Computed values

Crystal & Symmetry & Case & Theory & Remark & Substitutional energy [eV] \\
\hline
Y3IrRhPtZn3 & P3 & substitutional Pd impurity at the Rh site, 1 in 6 & MACE-MPA-0 (machine-learned potential) & - & -0.13 \\
Ba3BiO & R-3m & substitutional Sb impurity at the Bi site, 1 in 7 & PBEsol & - & -0.20 \\
ordered Cd0.25Hg0.75Te & P-4m2 & substitutional Al impurity at the Hg site (site 2 of 2), 1 in 12 & r2SCAN & - & -0.18 \\
IrRhZnAl & F-43m & Ag substituting for Rh, 1 in 8 & r2SCAN & doubtful & 1.44 \\
InGa2AlP4 & Pm & substitutional Hg impurity at the In site, 1 in 4 & rev-vdW-DF2 & doubtful: it includes the strain energy of another functional's geometry & 1.50 \\
BaMg2Sb2 & C2/c & substitutional As impurity at the Sb site, 1 in 16 & GAM & doubtful: it includes the strain energy of another functional's geometry & -0.27 \\
Sr2Ga3 & C2/c & substitutional Al impurity at the Ga site (site 3 of 3), 1 in 18 & HSE06 & doubtful: it includes the strain energy of another functional's geometry & 0.46 \\
MgHOF & Pnma & N substituting for O, 1 in 8 & SevenNet-l3i5+D3(BJ) (machine-learned potential) & - & 5.28 \\
Ni6SiSb & P4/mmm & Sn substituting for Si, 1 in 4 & SevenNet-l3i5 (machine-learned potential) & - & 1.26 \\
Pt7In & Fm-3m & substitutional Pb impurity at the In site, 1 in 4 & r²SCAN+SOC & doubtful: it includes the strain energy of another functional's geometry & 1.54 \\
Sc5Si2Sb & Fmmm & substitutional Nb impurity at the Sc site (9-fold site), 1 in 20 & HSE06 & - & 0.57 \\
orthorhombic SiS2 & Ibam & substitutional W impurity at the Si site, 1 in 16 & rVV10 & - & 2.44 \\
Sc4O & Pm-3m & substitutional Hf impurity at the Sc site (12-fold site), 1 in 32 & MS-B86bl & doubtful: it includes the strain energy of another functional's geometry & -0.07 \\
KRhTe2 & R-3m & substitutional Mn impurity at the Rh site, 1 in 7 & r²SCAN+rVV10 & - & 0.10 \\
Sr3BiO6 & R-3 & substitutional Sb impurity at the Bi site (site 2 of 2), 1 in 4 & SG4 & doubtful: it includes the strain energy of another functional's geometry & -2.42 \\
ordered Zr0.5Ti0.5Se2 & P2/m & substitutional Ru impurity at the Ti site, 1 in 4 & HSE06 & doubtful: it includes the strain energy of another functional's geometry & 3.40 \\
ScAlN2 & Pm & Si substituting for Al (site 3 of 4), 1 in 8 & HSE06 & - & 1.73 \\
Sr3Sn2O7 & Cmcm & substitutional Ag impurity at the Sr site (8-fold site), 1 in 6 & r2SCAN & - & 7.38 \\
B5P2AsSb2 & R3m & substitutional Bi impurity at the Sb site (site 2 of 2), 1 in 6 & LAK & doubtful: it includes the strain energy of another functional's geometry & 1.56 \\
YSc7N8 & Pmmm & substitutional Ti impurity at the Sc site (site 3 of 4), 1 in 14 & MACE-MPA-0 (machine-learned potential) & - & 0.35 \\
FeAsO4 & C2 & substitutional Co impurity at the Fe site, 1 in 4 & HSE06 & doubtful: it includes the strain energy of another functional's geometry & 1.27 \\
Ca4IrO6 & R-3c & substitutional Ge impurity at the O site, 1 in 24 & PBEsol & - & 5.39 \\
Ti4Co7Ge6 & Im-3m & Al substituting for Co (6-fold site), 1 in 14 & optB88-vdW & doubtful: it includes the strain energy of another functional's geometry & 2.57 \\
Mo3Zn & Pm-3n & Cd substituting for Zn, 1 in 8 & PET-OMAD-S (machine-learned potential) & - & 1.24 \\